DFT results

Pt1 Ti4 Zn1, slab model of the (101) surface, about 9 Å thick | HSE03 | DOS within ~0.2 eV of EF: 0.776 states/eV per atom
Zr4SnC2Sb in P-6m2 | r²SCAN+SOC | DOS within ~0.2 eV of EF: 0.479 states/eV per atom
NbCrTe5 in P21/m, (010) surface, 9.6 Å film | r²SCAN | DOS within ~0.2 eV of EF: 0.322 states/eV per atom | spin polarization near the Fermi level: 67.91 % | maximum local spin moment: 3.436 Bohr magnetons
Al1 Co1 Nb1(010) slab in Pnma, no. 62, 3.9 Å film | GGA-PBEsol | DOS within ~0.2 eV of EF: 0.886 states/eV per atom
Ti1 V1(001) slab in P4/nmm, no. 129, 12.9 Å film | HSE | DOS within ~0.2 eV of EF: 1.044 states/eV per atom
Au1 Ca1 Zn3 in I4mm, no. 107 | r²SCAN | DOS within ~0.2 eV of EF: 0.439 states/eV per atom
YCoGa in P-62m, (10-10) surface, 17.9 Å film | SOGGA | DOS within ~0.2 eV of EF: 0.839 states/eV per atom
CrRu2Zn in P4/mmm, (110) surface, 8.1 Å film | r²SCAN | DOS within ~0.2 eV of EF: 0.868 states/eV per atom
PdAuIn2 in P-3m1 | BEEF-vdW | DOS within ~0.2 eV of EF: 0.438 states/eV per atom | avg. Fermi velocity vF: 8.872 10⁵ m/s
Ta2Nb2Ru in I4/mmm, (110) surface, 9.0 Å film | GGA-PBEsol | DOS within ~0.2 eV of EF: 0.991 states/eV per atom
Cu2 Pd3 W1(110) slab in P4/mmm, no. 123, 7.8 Å film | GGA-PBEsol (remark: doubtful) | DOS within ~0.2 eV of EF: 0.755 states/eV per atom
K2NiF4-type Sr2VO4 | rev-vdW-DF2 | DOS within ~0.2 eV of EF: 0.332 states/eV per atom | spin polarization near the Fermi level: 84.00 %
ordered In0.5Ga0.5Bi(110) slab in I-42d, no. 122, 6.9 Å film | GGA-PBEsol | DOS within ~0.2 eV of EF: 0.124 states/eV per atom
ScAu5 in C2/m | GGA-PBEsol | DOS within ~0.2 eV of EF: 0.393 states/eV per atom | Hill-averaged shear modulus GH: 30.15 GPa | polycrystalline Young's modulus (Hill): 84.91 GPa | Voigt-Reuss-Hill Poisson ratio ν_VRH: 0.408 | longitudinal sound velocity vl (polycrystalline): 3.436 km/s | shear sound speed (polycrystalline): 1.353 km/s
Mg1 Sc1 Zr1, slab model of the (100) surface, about 8 Å thick, with Li for the outermost Mg | r²SCAN | DOS within ~0.2 eV of EF: 0.845 states/eV per atom
Ca1 Cs4 F5(001) slab in I4/m, no. 87, 4.5 Å film | LDA (remark: doubtful) | DOS within ~0.2 eV of EF: 0.171 states/eV per atom
Mo1 Nb2 W2 in Fmm2, no. 42 | HSE | DOS within ~0.2 eV of EF: 0.468 states/eV per atom
AuCu2Zn in I4/mmm, (100) surface, 3.8 Å film | LDA (remark: doubtful: the k-mesh, or the interpolation on it, may be too coarse) | DOS within ~0.2 eV of EF: 0.381 states/eV per atom
Ti5In4Al in P4/mmm, (101) surface, 8.7 Å film | HSE12s | DOS within ~0.2 eV of EF: 0.553 states/eV per atom
Al5 Co4 Ta1(110) slab in P4/mmm, no. 123, 6.0 Å film | HSE | DOS within ~0.2 eV of EF: 0.485 states/eV per atom
Ag1 Ga1 La1 Sc1, slab model of the (110) surface, about 13 Å thick, with Sn for the outermost Ga | HSE | DOS within ~0.2 eV of EF: 0.654 states/eV per atom
La3 Ni1 Rh2 Sn3(10-10) slab in P-62m, no. 189, 19.4 Å film | GGA-PBEsol | DOS within ~0.2 eV of EF: 0.596 states/eV per atom
Ag2Te3 in Immm, (010) surface, 8.7 Å film | r²SCAN | DOS within ~0.2 eV of EF: 0.286 states/eV per atom
O1 Pd1 Sc3 in I4/mcm, no. 140 | HSE | DOS within ~0.2 eV of EF: 0.579 states/eV per atom
ZrTi3Nb3, (001) film, about 15 Å thick (on the ordered crystal's own axes) | GGA-PBEsol | DOS within ~0.2 eV of EF: 1.517 states/eV per atom
Ag3 Cu1(100) slab in P4/nmm, no. 129, 5.7 Å film | GGA-PBEsol | DOS within ~0.2 eV of EF: 0.291 states/eV per atom
Ta4Nb in I4/m, (001) surface, 8.2 Å film | HISS (remark: doubtful) | DOS within ~0.2 eV of EF: 0.583 states/eV per atom
Ga1 Ge1 Ir2 La1 in P4/nmm, no. 129 | r²SCAN | DOS within ~0.2 eV of EF: 0.581 states/eV per atom
Al4 Mg2 Sr3 in C2/m, no. 12 | HSE | DOS within ~0.2 eV of EF: 0.444 states/eV per atom
Se2 Te2 Ti1 Zr1 in Pm, no. 6, 2D sheet, 2 layers | r²SCAN+D3(BJ) | DOS within ~0.2 eV of EF: 0.212 states/eV per atom
BaFe2Si2 in I4/mmm | LDA (VWN) | DOS within ~0.2 eV of EF: 0.766 states/eV per atom
Co1 Ir1 Sc2 in Fm-3m, no. 225 | PBEsol+SOC | DOS within ~0.2 eV of EF: 0.353 states/eV per atom | maximum local spin moment: 0.496 Bohr magnetons | maximum absolute site-resolved orbital moment m_orb: 0.015 Bohr magnetons